Calculated properties

monoclinic HfO2, F interstitial complexed with an Y dopant on a Hf site (F_i–Y_Hf) | HSE06 (remark: Y_Hf–F_i(0) can rearrange into a lower defect; the host may rearrange around Y_Hf–F_i(0); Y_Hf–F_i can rearrange into a lower defect; the host may rearrange around F_i(0); F_i can rearrange into a lower defect) | E_b (positive if bound) for neutral defects: 0.89 eV
alpha-quartz SiO2, Zr dopant on a Si site complexed with a C dopant on a Si site (ZrSi–CSi) | PBE0 (remark: C_Si–Zr_Si(-2) has rearranged away from the named sites; the host may rearrange around C_Si–Zr_Si(-2); some electrons of C_Si(-2) may be the host's own; the host may rearrange around C_Si(-2)) | E_b (positive if bound) for (C_Si–Zr_Si)^-2 formed from C_Si^-2 + Zr_Si^0: 2.72 eV